{"compound": "NiTaNa2Se4", "space_group": "C2/c, No. 15", "method": "HSE", "calculated bandgap energy [eV]": 2.45}
{"compound": "InSc3O", "space_group": "Pm-3m, No. 221", "method": "r2SCAN+rVV10", "ΔHf [eV per atom]": -1.65}
{"compound": "TaThN3", "space_group": "Pnma, No. 62", "method": "r2SCAN+rVV10", "cell volume per atom [Å³/atom]": 13.0}
{"compound": "Y2MgIr2", "space_group": "P4/mbm", "method": "r²SCAN", "elastic shear modulus [GPa]": 30, "modulus of elasticity in tension [GPa]": 83}
{"compound": "Be2Ge2As3P", "space_group": "C2, No. 5", "system": "(3 0 -1) facet", "method": "r²SCAN", "surface energy [J/m2]": 1.00}
{"compound": "CdPt15Si24", "space_group": "P3m1, No. 156", "system": "Cd in dilute solid solution", "method": "r²SCAN", "remark": "with the Cd on Si", "enthalpy of solution of the dopant [eV]": -0.25, "dopant ΔH_sol at saturation [eV]": -0.21, "ΔV per solute atom [Å^3]": 6.3, "Eb (solute–vacancy) [eV]": -0.16}
{"compound": "Cu2HgSiTe2Se2", "space_group": "C2", "system": "interstitial Li", "method": "a hydrogen-like model (on r2SCAN+rVV10's band mass)", "remark": "a hydrogen-like estimate", "donor depth below Ec [eV]": 0.01, "deepest defect energy level (above the VBM or below the CBM, whichever is closer) [eV]": 0.01}
{"compound": "SnHgAg2Te3S", "space_group": "P1, No. 1", "method": "r2SCAN+rVV10", "elastic shear modulus [GPa]": 12, "modulus of elasticity in tension [GPa]": 31}